Calculated properties

hybrid DFT (HSE06) predicts that the (100) surface of VSiSb (P4/nmm) (8.8 Å film) has a work function φ of 4.2 eV.

TM gives substitutional titanium on the molybdenum site (site 3 of 4) in W2Mo7Pt3 (Pm) (1 out of 14) (remark: doubtful: it includes the strain energy of another functional's geometry) an energy of substitution of -0.5 eV.